Within HSE06 on r2SCAN geometries, an H atom (neighbours Ga at 1.64 Å (which has 3 O), In at 2.11 Å (5 O); nearest O at 2.73 and 2.76 Å) at an O vacancy holding two H (charge 0; as two H on metals; the missing O was bonded to 3 In and 1 Ga; nearest metals Ga at 1.9 Å, In at 2.3 Å, In at 2.4 Å, In at 2.8 Å and In at 3.6 Å) in amorphous InGaZnO4 of low density (5.53 g/cm³) (remark: such values missed their lab check, which had only other elements; a learned potential made the glass; includes a lasting rearrangement of the glass) is found to have a C_Q(²H) of 0.064 MHz and an EFG asymmetry parameter η of 0.31.